First-principles data

r²SCAN run on SrRh2Zn3 in P6/mmm finished: volume-normalized absorption cross section of a small nanosphere in water (400–700 nm) = 16 μm²/μm³, volume-normalized absorption cross section of a small nanosphere in water (700–1350 nm) = 5.9 μm²/μm³
r2SCAN+rVV10 run on tetragonal YSnSe in I4/mmm, No. 139 finished: volume-normalized absorption cross section of a small nanosphere in water (400–700 nm) = 17 μm²/μm³, volume-normalized absorption cross section of a small nanosphere in water (700–1350 nm) = 6.6 μm²/μm³